Calculated properties

Task: estimate the ωB97M-V/SMD//B3LYP-D4 with no outer waters result for [Cr(H2O)6]³⁺(aq) + H2PO4⁻(aq) ⇌ [Cr(H2PO4)(H2O)5]²⁺(aq) + H2O (ligand, in any protonation state: phosphate) (remark: this method missed its lab check; the method's mean absolute error on like measurements is 8.1 log units).
Answer: log K for binding at 25 °C 11.1 and standard Gibbs free energy of reaction at 25 °C -63.4 kJ mol⁻¹

Task: estimate the DFT-LDA result for α-In2Se3-structured bilayer In2S3 with cation coordination 6-4-4-6 and site sequence AcBbA BcCaB from bottom to top (site letters run upward through the stack, cations lowercase and anions uppercase) (remark: not checked against measurements; a layer's own planes slip at some shifts, so it may keep its form only by symmetry).
Answer: interlayer distance between facing atomic planes 2.815 Å, potential step (top vacuum minus bottom vacuum) 9.2 mV, rigid-layer shear mode frequency 16.0 cm^-1, interlayer breathing mode of rigid layers 26.7 cm^-1 and average electrostatic potential at the top-layer atoms relative to the bottom-layer atoms 8.0 mV

Q: What does TASK give for interstitial H near the interface of SiO2 on Si0.75Ge0.25(001) strained to Si (amorphous SiO2 layer, 5.4 Å away from interface 1, bonded to 1 oxygen when the charge is +1 and to 1 silicon when it is -1) (remark: one site in one model; shallow levels aren't counted; its depth differs with its charge)?
A: The stable charge state at the VBM of Si0.75Ge0.25 is 1 e and the lowest-energy charge state with the Fermi level at the Si0.75Ge0.25 CBM is -1 e.

Q: What does scalar-relativistic r²SCAN give for the isolated neutral Ti–Pt diatomic system (collision: head-on, energy: CM frame, electronic state: lowest found) (remark: not checked against measurements; r2SCAN's free Ti atom has a configuration that isn't the lowest in CCSD(T); lacks spin-orbit coupling, which matters here)?
A: The turning-point distance for a collision energy of 1 eV is 1.626 Å, the turning-point distance for a collision energy of 3 eV is 1.576 Å, the turning-point distance for a collision energy of 10 eV is 1.462 Å, the turning-point distance for a collision energy of 30 eV is 1.297 Å and the turning-point distance for a collision energy of 100 eV is 1.068 Å.

Q: What does transition-state theory on r²SCAN+rVV10 give for the reaction MoCl5 → MoCl4* + Cl* at a full inhibitor layer of acetic acid (bound by AcOH + OH* → C2H3O2* + H2O; 3.9 per nm²) on a-Ta2O5 (4.7 OH/nm²) (1.27 nm² supercell, gas pressure 10 Pa) (remark: not checked against measurements; a lower path may exist; from a constrained structure, not a true saddle; one patch of a glass that a learned potential made; the reference layer relaxed to a lower form; the slab has a lower form; the top may be a constrained point on the way into the layer; with estimated vibrations)?
A: The log10 of the prefactor of the reaction from the adsorbed state in s⁻¹ at 400 °C is 12.5 and the log10 of the forward rate constant from the adsorbed state (s⁻¹) at 400 °C is 2.0.

Q: What does rev-vdW-DF2 give for substitutional Sn at the W site 3.1 Å below the Si-terminated (112) surface of tetragonal WSi2 (remark: metastable, as a structure with a displaced host atom lies lower)?
A: The vertical position of Sn above the clean surface's outermost atoms is -2.72 Å, the Sn off-centering distance is 0.43 Å, the d_min(Sn–Si) is 2.75 Å, the d_min(Sn–W) is 2.96 Å, the net charge on tin (Bader partitioning) is 0.36 e and the maximum host-atom displacement is 1.09 Å.

Task: estimate the ωB97X-D3(BJ) result for gaseous AsCl2(NEt2)⁻ (doublet, anion of: dichloro(diethylamino)arsine).
Answer: distance between the central As atom and a coordinating Cl atom 2.522 Å, As-N internuclear distance 1.814 Å, ∠Cl–As–Cl 176 degrees and angle subtended at As by Cl and N 92 degrees

Task: estimate the transition-state theory on optB88-vdW//r²SCAN+rVV10 (no better than guessing on published processes) result for the initial uptake of MoO2Cl2 after the inhibitor ethanol (100 Pa; a layer with a one-molecule gap in each cell wherever it stays) on adsorbate-free Mo(110) paired with hydroxylated monoclinic-phase ZrO2(-111) bearing 4.5 bridging OH per square nanometre (under 10 Pa of precursor) (remark: r2SCAN+rVV10 missed its lab check on sticking probabilities; first steps on ideal surfaces, not a film's selectivity; this approach missed its lab check on selectivity; uptake on Mo(110) is rough).
Answer: orders of magnitude by which uptake on Mo(110) is faster than on ZrO2 at 250 °C 0.0

Q: What does HSE06 on r²SCAN+rVV10 geometries give for antipolar orthorhombic (Pbca) ZrO2 with Ti on 6.25% of the cation sites (clamped to the polar phase's (001) plane at -3% biaxial strain, in its own lowest orientation, one quasi-random Zr30Ti2O64 cell) (remark: not checked against measurements)?
A: The total energy difference with respect to the Pca2_1 ferroelectric film is -68.3 meV per formula unit.

Q: What does HISS give for F_O in amorphous In-Ga oxide (In:Ga = 1:2) (at an O site originally bonded to Ga at 1.79 Å, Ga at 1.83 Å) (remark: a learned potential made the glass; not checked against measurements; one site in one model)?
A: The (1+/1-) charge transition level below the CBM is 0.34 eV.

Task: estimate the PBEsol at r²SCAN's lattice result for interstitial C in beta-silicon nitride in No. 176 (charge +3, Cs symmetry, local vibrational mode: the highest of 3).
Answer: wave number within the harmonic approximation 1229 cm^-1

Task: estimate the DD-r²SCAN result for B on Si's site next to a vacancy of C in 4H-SiC in P63mc (on the hexagonal site of C and the quasi-cubic site of Si, net spin 0 μB at charge +1 and 1 μB at charge 0, in a metastable form at charge +1).
Answer: total mass-weighted distortion ΔQ (+1/0) 1.49 amu^½ Å and maximum ionic displacement between the +1 and 0 charge states 0.16 Å

Task: estimate the PBE0-D3(BJ)//ωB97X-D3(BJ) result for electron-induced heterolytic cleavage of gas-phase CdCl into the Cd cation and the Cl anion (remark: not checked against measurements).
Answer: thermochemical reaction threshold ΔE(0 K) 7.26 eV

Q: What does optB88-vdW//rev-vdW-DF2 give for the CH3CCCCH3 adsorbate on the Al/Rh-terminated RhAl(110) facet (remark: the same calculation in rev-vdW-DF2 missed its lab check)?
A: The E_form using CH4 gas and H2 gas as references is 5.37 eV.

Q: What does HSE06 hybrid DFT give for a Ge-for-Ga substitution in zinc blende gallium arsenide in No. 216 (charge state +1)?
A: The isotropic on-site force constant of Ge is 12.0 eV/Å².

Task: estimate the DD-PBE0 on HSE06 geometries result for a Ru-for-Hf substitution in monoclinic hafnia in No. 14 (charge +1, spin 3/2, about C1 symmetry, nucleus: O with 1 Ru at 1.92 Å and 2 Hf at 2.21 to 2.23 Å, 1.92 Å from the atom with the most spin).
Answer: isotropic hyperfine interaction with the oxygen-17 nucleus -4.82 MHz, b(¹⁷O) in A∥ = a + 2b -6.74 MHz, CQ(¹⁷O) -5.15 MHz and atomic spin population (Voronoi partitioning) 0.204 electrons